Simulation summary

With PET-OMat-S+D3(BJ) (machine-learned potential), we obtain for Cu4 In4 S4 Se3 Te1 [P1] a ΔEf of -0.4 eV per atom. Calculations on In2 S1 Se1 Te1 [Cm] with DFT (LDA) (remark: doubtful: it includes the strain energy of another functional's geometry) yield a ΔEf of -0.4 eV per atom. Calculations on Mg2HgSe2Te [Cmc21] with DFT (LDA) (remark: doubtful: it includes the strain energy of another functional's geometry) yield a ΔEf of -0.8 eV per atom. With PET-OMat-S (machine-learned potential), we obtain for Ir2 Mg1 Zn6 [R-3m] a ΔEf of -0.2 eV per atom. With DFT-PBEsol, we obtain for Zr6MnPb2 [P-62m] a ΔEf of -0.2 eV per atom. With rev-vdW-DF2, we obtain for an isolated sheet of Pd2 S1 Se1 Te2 [P3m1] (1 layer) (remark: doubtful: it includes the strain energy of another functional's geometry) a ΔEf of -0.2 eV per atom. With MACE-MPA-0 (machine-learned potential), we obtain for Hf1 Ru4 Zr5 [P4/mmm] a ΔEf of -0.5 eV per atom. Calculations on Ba1 Ga2 In2 Mg1 [P-3m1] with MACE-MPA-0 (machine-learned potential) yield a ΔEf of -0.3 eV per atom. Calculations on Ni2 Pd1 V4 [Cmmm] with mBEEF (remark: doubtful: it includes the strain energy of another functional's geometry) yield a ΔEf of -0.1 eV per atom. Calculations on Ge1 Ni4 Si1 Sr2 [P-3m1] with GAM (remark: doubtful: it includes the strain energy of another functional's geometry) yield a ΔEf of -0.2 eV per atom. Calculations on Pd5 Sn1 Y1 [P4/mmm] with r2SCAN+D3(BJ) yield a ΔEf of -0.7 eV per atom. With DFT-HSE06, we obtain for zinc silicate-V (remark: doubtful: it includes the strain energy of another functional's geometry) a ΔEf of -2.1 eV per atom. In experiments on Zn2SiO4 (willemite, R-3), the formation enthalpy is -391.9 kcal/mol (298 K). Calculations on Au1 In2 Ni1 Pd1 [P3m1] with BLYP (remark: doubtful: it includes the strain energy of another functional's geometry) yield a ΔEf of -0.2 eV per atom. With TPSS, we obtain for BaSn2Te3 [C2/c] (remark: doubtful: it includes the strain energy of another functional's geometry) a ΔEf of -0.8 eV per atom. Calculations on Li1 O2 Sb1 [P2_1/m] with PBEsol+D3(BJ) (remark: doubtful: it includes the strain energy of another functional's geometry) yield a ΔEf of -1.6 eV per atom. With DFT-PBEsol, we obtain for Bi1 F1 S1 [P6_3mc] a ΔEf of -1.3 eV per atom.